Calculated properties

With DFT (PBEsol), we obtain for the band of the Si-O stretch of OH bonded to Si (mixed with the motion of the slab's own bonds; bend of OH bonded to Si; 6 modes per cell) at the reacting site before the step O-H* + O-MoCl4* → (O)2MoCl3* + HCl (earlier: MoCl5 binds at O-H and loses Cl as HCl) on amorphous SiO2 surface model (OH coverage = 4.1 nm⁻²) (1.5 nm² supercell) (remark: not checked against measurements; one small patch, and a learned potential made the glass) an IR intensity per cell with the field normal to the surface of 490 km/mol.

With DFT (PBEsol), we obtain for the band of the Ge-H stretch of GeH2 bonded to two Si (4 modes per cell) at the reacting site before the step H* + H* → H2(g) (with one atom from each of two neighbouring top atoms that aren't dimerised (GeH-H and GeH-H); each site atom also has an outer H) on H-terminated Si(001)-(2×1) (2.4 nm² supercell) (remark: not checked against measurements) an IR intensity per cell with the field normal to the surface of 35 km/mol.